compound	symmetry	case	theory	remark	As 3d binding energy shift with respect to the pristine bulk [eV]
zinc-blende GaAs	F-43m	Cu on Ga's site next to Te on As's site, charge -1, atom: As with 1 Cu at 2.34 Å and 3 Ga at 2.42 Å, 2.3 Å from the defect	HSE06 ΔSCF on r²SCAN geometries	such values missed their lab check; one k-point can split like atoms by about 0.3 eV	-0.72